First-principles data

| Compound | Symmetry | Functional | Calculated band gap [eV] |
|---|---|---|---|
| orthorhombic VTcN$_{4}$H$_{4}$ | Pmma, orthorhombic | an optimally tuned hybrid with spin-orbit coupling | 1.72 |
| trigonal Ti$_{2}$C | R$\bar{3}$m, rhombohedral | vdW-DF3-opt2 | 0.00 |
| tetragonal ScZrN$_{2}$ | P4/mmm, tetragonal | r2SCAN | 0.00 |
| tetragonal Be$_{5}$Te$_{4}$Se | I$\bar{4}$m2, tetragonal | HSE06 | 2.60 |